First-principles data

Crystal; Space group; Method; Volume [Å^3/atom]
LiMg3Cu4Sb4; P-43m; r2SCAN; 19.3
CuBaGe; P6_3/mmc; PBEsol; 25.0
MgY2O2Se2; R-3m; r2SCAN+rVV10; 18.0
Ir8Zn4GaSi3; Pm-3m; r2SCAN; 13.2